At the HSE06 level, Ca on Y's site next to Zr on Y's site in cubic Y2O3 (space group Ia-3) (charge -1, spin 1/2, on the Y site with 6 O at a mean 2.28 Å and the Y site with 6 O at a mean 2.28 Å, about C1 symmetry, nucleus: Y with 6 O at 2.24 to 2.37 Å, 3.81 Å from the atom with the most spin) (remark: hardly checked against measurements for such a metal; the orbital term is left out, and may be large; the isotropic part lacks core polarization) shows a smallest-magnitude principal component of A(⁸⁹Y) of -9.26 MHz, a ⁸⁹Y principal hyperfine coupling constant (intermediate in magnitude) of -10.4 MHz and an yttrium-89 principal hyperfine coupling of greatest magnitude of -16.8 MHz.